Computed values

trigonal Hf₃NbC₂Si₂ in P3m1, +1.5% uniaxial strain along [1-100] | r²SCAN | volume: 15.1 Å³/atom
tetragonal LiMnSb in P4/nmm | r²SCAN (remark: not the ground state; doubtful) | volume: 23.5 Å³/atom